{"formula": "rhombohedral Ag1 W6", "sg": "R-3", "xc": "optB88-vdW", "remark": "doubtful: it includes the strain energy of another functional's geometry", "ΔHf [eV/atom]": 0.29}
{"formula": "Ir8Ag5Rh", "sg": "Amm2", "xc": "r²SCAN+SOC", "remark": "doubtful: it includes the strain energy of another functional's geometry", "ΔHf [eV/atom]": 0.24}
{"formula": "hexagonal Ir1 La3 Pd2 Sn3", "sg": "P-62m", "xc": "PET-OMat-S (machine-learned potential)", "ΔHf [eV/atom]": -0.91}
{"formula": "FeCoSi", "sg": "Pnma", "xc": "HSE06", "ΔHf [eV/atom]": -0.27}
{"formula": "hexagonal Ba6 Ga1 Ge1 In4 Mg6", "sg": "P-62m", "xc": "PBEsol", "ΔHf [eV/atom]": -0.31}
{"formula": "monoclinic Ni2 Pd1 Pt1 Si4", "sg": "Pm", "xc": "PBEsol", "ΔHf [eV/atom]": -0.63}
{"formula": "ZnN6", "sg": "C2", "xc": "PBEsol+D3(BJ)", "remark": "doubtful: it includes the strain energy of another functional's geometry", "ΔHf [eV/atom]": 0.29, "measured": "ZnN6 (phase not stated): formation enthalpy 52 kcal/mol (298.15 K)"}
{"formula": "orthorhombic Ba1 Hf1 S4 Sr1", "sg": "Cmmm", "xc": "HSE06", "ΔHf [eV/atom]": -2.07}
{"formula": "tetragonal Ag1 Hf1 Zr1", "sg": "P4/mmm", "xc": "HSE06", "remark": "doubtful: it includes the strain energy of another functional's geometry", "ΔHf [eV/atom]": -0.11}
{"formula": "tetragonal Ag1 In2 P1 Se2", "sg": "I-4m2", "xc": "PBEsol", "ΔHf [eV/atom]": -0.31}
{"formula": "tetragonal ordered ZnTe0.25Se0.75", "sg": "I4mm", "xc": "r²SCAN+rVV10+SOC", "ΔHf [eV/atom]": -0.57}
{"formula": "eta-Ti3Cu3O", "xc": "PBEsol", "ΔHf [eV/atom]": -0.91}
{"formula": "trigonal ordered Ga0.5Al0.5As", "sg": "P-3m1", "xc": "r2SCAN", "ΔHf [eV/atom]": -0.14}
{"formula": "rhombohedral Au1 Cr1 Te2", "sg": "R-3m", "xc": "HSE06", "remark": "doubtful: it includes the strain energy of another functional's geometry", "ΔHf [eV/atom]": -0.34}
{"formula": "monoclinic ordered ScSi1.5Ge1.5", "sg": "C2/m", "xc": "BEEF-vdW", "remark": "doubtful: it includes the strain energy of another functional's geometry", "ΔHf [eV/atom]": -0.31}
{"formula": "tetragonal ordered Cd0.25Zn0.5Hg0.25Te", "sg": "I-4", "xc": "SevenNet-l3i5 (machine-learned potential)", "ΔHf [eV/atom]": -0.40}
{"formula": "AlGaBi2O8", "sg": "Immm", "xc": "HSE06", "ΔHf [eV/atom]": -1.46}
{"formula": "monoclinic S4 Se6 Sn3 Ti2", "sg": "Cm", "xc": "rVV10", "ΔHf [eV/atom]": -0.68}
{"formula": "Pb2GeBr6", "sg": "P-31m", "case": "sheet, 1 layer", "xc": "r²SCAN+rVV10", "ΔHf [eV/atom]": -1.01}
{"formula": "orthorhombic Au2 Cu1 Sn3", "sg": "Cmcm", "xc": "PET-OMAD-S (machine-learned potential)", "ΔHf [eV/atom]": -0.14}
{"formula": "ScGaN2", "sg": "R-3m", "xc": "PET-OMat-S (machine-learned potential)", "ΔHf [eV/atom]": -0.97}
{"formula": "B12SbP", "sg": "R3m", "xc": "MACE-MPA-0 (machine-learned potential)", "ΔHf [eV/atom]": -0.04}
{"formula": "monoclinic Bi1 Ge1 Te3", "sg": "P21/m", "xc": "MS-B86bl", "remark": "doubtful: it includes the strain energy of another functional's geometry", "ΔHf [eV/atom]": -0.08}
{"formula": "tetragonal Cd1 Pb4 S5", "sg": "I4", "xc": "HSE06", "ΔHf [eV/atom]": -0.57}